DFT results

According to scalar-relativistic MP2, the Ru + Pb system (two neutral atoms in free space) (unrestricted formalism, lowest electronic state obtained) (remark: less sure, as one determinant describes the pair poorly; unlike r2SCAN's) has a number of spin-up minus spin-down electrons with the atoms 2.2 Å apart of 0.00.
According to r²SCAN+rVV10, H2 adsorbate on the (110) face of chlorinated rutile TiO2, 2.6 terminal Cl/nm² and 2.6 bridging Cl/nm² (molecular adsorbate, areal density 0.87 nm⁻²) has a surface preparation energy (distortion to the adsorption geometry) of 0.02 eV, an E_def(adsorbate) of 0.00 eV, a ΔE_int of the deformed adsorbate and slab of -0.23 eV, a nonlocal correlation contribution to the adsorption energy (dispersion) of -0.08 eV, a zero-point vibrational energy difference upon adsorption of 0.10 eV and a highest-frequency harmonic mode of the adsorbate of 4266 1/cm.
According to optB88-vdW//r²SCAN+rVV10, pentakis(dimethylamido)tantalum adsorbed on a full inhibitor layer of bis(dimethylamino)dimethylsilane (bound by SiMe2(NMe2)2 + H* → SiC4H12N* + C2H7N; 0.7 per nm²) on methylated amorphous SiO2 with 2.8 Si-CH3/nm² and 1.4 OH/nm² (model of SiOCH) (A = 1.45 nm² per cell) (remark: not checked against measurements; one patch of a glass that a learned potential made; the slab may have a lower form) has a non-dissociative adsorption energy (negative if bound) of -1.04 eV.
According to ωB97X-D3(BJ), gaseous AlMe2(OSiH3)⁻ (doublet, anion of: dimethyl(siloxo)aluminium) has a Hirshfeld charge of the aluminum atom of 0.16 e, a Hirshfeld charge per methyl ligand of -0.34 e, a Hirshfeld charge on the siloxo ligand of -0.48 e, a Hirshfeld ρs(Al) of 0.73, a Hirshfeld ρs per Me ligand of 0.09 and a Hirshfeld spin population on the siloxo ligand of 0.10.
According to DFT-r2SCAN, the 90 O atoms in non-crystalline In–Ga–Zn oxide with [In]:[Ga]:[Zn] = 1:1:2 (quenched structure 4, no defects) (remark: not checked against measurements; a learned potential made the glass) has an initial-state O 1s BE shift vs. the overall O mean, averaged over the 3 atoms with 1 In and 2 Ga nearest neighbors of 0.31 eV, an average O 1s binding energy of the 3 atoms bound to 1 In, 2 Ga and 1 Zn relative to that of all O atoms (initial-state approximation) of 0.42 eV, an average O 1s binding energy of the 11 atoms bound to 1 In, 1 Ga and 1 Zn relative to that of all O atoms (initial-state approximation) of -0.22 eV, an average O 1s binding energy of the 15 atoms bound to 1 In, 1 Ga and 2 Zn relative to that of all O atoms (initial-state approximation) of 0.08 eV, an initial-state O 1s BE shift vs. the overall O mean, averaged over the 4 atoms with 1 In and 2 Zn nearest neighbors of -0.24 eV and an initial-state O 1s BE shift vs. the overall O mean, averaged over the 9 atoms with 1 In and 3 Zn nearest neighbors of -0.02 eV.
According to DFT-HSE06, a Si dangling bond (backed by three Si, a centre of the Pb family) near the interface of Si4O5N2 on (001)-oriented Si (0.9 Å from interface 1 on the Si side) (remark: one site in one model; this method failed its lab check) has a 0/-1 trap level above the silicon valence band edge of 1.08 eV.
According to ωB97M-V//ωB97X-D3(BJ), the reaction RuO2⁺(g) → RuO⁺(g) + O(g) (remark: not checked against measurements; unsure, as CCSD(T) disagrees; a ground state's spin is unsure) has a ΔE_diss(0 K) of 3.49 eV.
According to r²SCAN+rVV10 on rescaled r²SCAN geometries, interstitial hydrogen (H(i)) diffusion in NV (No. 187) (remark: not checked against measurements) has a diffusion barrier along [001] without ZPE correction of 0.95 eV and an activation energy for migration parallel to [001] including r2SCAN zero-point energy of 0.84 eV.
According to DFT-r2SCAN, Ru (No. 194) (uniaxial tension along [0001] superimposed on a constant hydrostatic tensile stress of 2 GPa, other stress components relaxed, stress and strain relative to the hydrostatic state) (remark: past the first instability in r2SCAN) has a ΔH at tensile strain ε = 7.5% of 117.4 meV per atom, a ΔH at tensile strain ε = 10% of 197.5 meV per atom, a ΔH at tensile strain ε = 12.5% of 290.9 meV per atom, a ΔH at tensile strain ε = 15% of 392.3 meV per atom, a ΔH at tensile strain ε = 17.5% of 496.1 meV per atom and a ΔH at tensile strain ε = 20% of 598.4 meV per atom.
At the r²SCAN (VASP) level, interstitial copper at a coherent (111) twin boundary in Ge (No. 227) (net charge +1 e) (remark: not checked against measurements) shows a segregation energy for the most stable site in the planar fault, with negative values meaning binding of -0.072 eV.
At the optB88-vdW//rev-vdW-DF2 level, SiCl2/C54-TiSi2(111) (Si-terminated) (remark: the same calculation in rev-vdW-DF2 missed its lab check on binding energies) shows a Gibbs free energy change on adsorption (harmonic) at 200 °C and 10 Pa of -0.62 eV, a Gibbs free energy change on adsorption (harmonic) at 300 °C and 10 Pa of -0.37 eV and a Gibbs free energy change on adsorption (harmonic) at 400 °C and 10 Pa of -0.12 eV.
According to r²SCAN+rVV10, polar orthorhombic (Pca21) HfO2 with uncompensated vacancies on 1.56% of the O sites ((111) film at 0% biaxial strain, Hf32O63 cell, uniform polarization reversal with oxygen crossing the cation planes, through Pbcm) (remark: this method missed its lab check; real films switch at far lower fields) has a theoretical intrinsic coercivity from the steepest slope of the polarization-reversal path, forward of 17.5 MV/cm and a homogeneous-switching coercive field from the path's steepest slope, backward of 17.9 MV/cm.
According to DFT-r2SCAN, Hf0.5Zr0.5O2:(In,Ta) in the polar Pca2₁ phase, on 12.5% and 12.5% of cation sites respectively (no applied stress, Hf12Zr12In4Ta4O64 quasirandom supercell (one configuration), homogeneous reversal via polar-spacer layer interchange) (remark: not checked against measurements) has a ferroelectric switching barrier of 37.0 meV per formula unit, a reaction energy of polarization switching, E_final − E_initial, without dopant rearrangement of -0.8 meV per formula unit and a c-axis spontaneous polarization, half the polarization change on switching of 50.7 μC cm⁻².
At the ωB97M-V without VV10//ωB97X-D3(BJ) level, gaseous GeCl(OH)2 (name: chlorodihydroxogermanium) (remark: not checked against measurements) shows an isotropic static electronic polarizability of 8.33 Å³.
At the TASK on r²SCAN+rVV10 geometries level, hexagonal 2H-WSe2 (P63/mmc) with Se sites 1.56% occupied by P (5.0×10²⁰ dopants/cm³) (layered crystal in bulk form, neutral dopant superlattice, r2SCAN+rVV10 cell parameters of the undoped host, SOC excluded) (remark: not checked against measurements) shows a rigid-band EV − EF of the undoped host at the same hole density of 0.265 eV and a DOS at the Fermi level in the rigid-band approximation (undoped host, same hole density) of 4.3e+21 per eV per cm³.
At the DFT-HSE06 level, V_O + N near the interface of a-HfO2 on a-In2O3 (a-In2O3 side of interface 1, d = 6.5 Å) (remark: one site in one model; this method missed its lab check) shows an a_iso (14N, atom with the most spin, q = +4) of 41.8 MHz.
According to r²SCAN with semicore states, an O atom (bonded to 1 In and 3 Zn at 1.96 to 2.11 Å) in amorphous In-Zn oxide (In:Zn = 1:2) (defect-free, quenched sample 1) (remark: such values missed their lab check; a learned potential made the glass) has a ¹⁷O C_Q of -1.76 MHz.
At the DFT-PBEsol level, an ordered substitutional alloy with Ga occupying 1/16 of the Si sites in Si (No. 227) (charge-neutral Si15Ga cell with F-43m symmetry, sheared on the (111) plane in the [11-2] direction, remaining stresses relaxed to zero) shows a shear stress based on instantaneous area at a shear strain γ of 21% of 5.78 GPa, a shear stress based on instantaneous area at a shear strain γ of 24.5% of 5.97 GPa, a shear stress based on instantaneous area at a shear strain γ of 28% of 6.13 GPa, a shear stress based on instantaneous area at a shear strain γ of 31.5% of 6.03 GPa and a shear stress based on instantaneous area at a shear strain γ of 35% of 5.66 GPa.
According to optB86b-vdW on r²SCAN geometries, copper diffusion via vacancies in NiSi (No. 62) (Ni sublattice, paired with V_Ni, lattice parameters b < a < c) (remark: not checked against measurements) has a solute–vacancy binding energy (positive = attractive) of 0.11 eV.
At the PBEsol on HSE06 geometries level, interstitial F next to interstitial F in wurtzite GaN (P63mc) (charge -1, spin 1/2, about Cs symmetry, nucleus: Ga with 4 N at 1.96 to 1.97 Å, 2.46 Å from the atom with the most spin) shows a ⁶⁹Ga nuclear quadrupole coupling eQV_zz/h of 4.46 MHz and a spin density integrated over the atom's Voronoi cell of 0.006 electrons.
According to HISS, a Si dangling bond (backed by three N) near the interface of Si3N4 on the polar faces of Al0.25Ga0.75N (1.0 Å into the amorphous Si3N4 from interface 2, the N face, (000-1), of Al0.25Ga0.75N against Si3N4, total charge 0, reaction: Si• + H2 → Si-H + H) (remark: one path at one site in one model; the products have a lower arrangement; not checked against measurements) has a barrier height for the reverse reaction of 0.17 eV and an EFS − EIS of 0.41 eV.
At the r²SCAN + a Boltzmann size-effect model level, CdCu2 Laves phase (No. 194) (single-crystalline, (10-10) top surface, I ∥ [-12-10], specularity parameter p = 0 at all surfaces) (remark: not checked against measurements; its bulk resistivity comes from a calculation that missed its lab check) shows a 295 K resistivity of a square nanowire, 5 nm × 5 nm cross-section of 18.5 micro-ohm cm, a 295 K resistivity of a square nanowire, 10 nm × 10 nm cross-section of 12.7 micro-ohm cm and a 295 K resistivity of a square nanowire, 20 nm × 20 nm cross-section of 9.63 micro-ohm cm.
According to DFT-HSE06, D019 Ir3W (cell and coordinates from the r²SCAN meta-GGA) has a resistivity–mean free path product for transport along a, constant-λ approximation of 12.3 ×10⁻¹⁶ Ω m², a product of bulk resistivity and electron mean free path for current along c, with constant mean free path of 8.85 ×10⁻¹⁶ Ω m² and a ρλ product (constant mean free path, from the direction-averaged conductivity) of 10.9 ×10⁻¹⁶ Ω m².
According to one-shot HSE06 on r²SCAN+rVV10 orbitals and geometries, a free-standing (100) film of 6 cation layers cut from non-polar orthorhombic (Pbcn) Hf0.5Zr0.5O2 (indexed on a 4.9 × 5.7 × 5.2 Å cell, Hf and Zr in alternate planes, with 1 H2O taken up on each face per 30 Å² cell) (remark: not checked against measurements) has a ΔE vs. bulk m-phase (P21/c) and free H2O at 0 K of 365.8 meV per cation and a parent-crystal ΔE vs. bulk monoclinic (P21/c) of 82.2 meV per cation.